Computed values

- aminated (001) surface of monoclinic HfO2 with 3.8 bridging NH2 and 3.8 bridging OH groups per nm², Mo atom (in ClMoO2; bonded to 2 O and Cl, and to N and O of the surface) of the adsorbed product of the step N-H* + MoO2Cl2 → N-MoO2Cl* + HCl, coverage 0.95 per nm²: r²SCAN ΔSCF on r²SCAN+rVV10 geometries (remark: not checked against measurements; the surface is metastable, as it has a lower form; the product may have lower forms; less sure for a transition metal in a compound) ΔE_B(Mo 3d5/2), initial-state part (vs. Mo bound to 2 O and 2 Cl in gas-phase MoO2Cl2) -1.32 eV
- bare Co(0001), Mo atom (bonded to O and 4 Cl, and to 2 Co of the surface) of intact adsorbed MoOCl4, coverage 1.19 per nm²: r²SCAN ΔSCF on r²SCAN+rVV10 geometries (remark: not checked against measurements; at best metastable, as a reacted form is lower; about the mean of a spin-split line; less sure for a transition metal in a compound) initial-state part of the Mo 3d5/2 shift (relative to Mo bonded to O and 4 Cl in gaseous MoOCl4, after adding the adsorbate-free surface's work function) -2.83 eV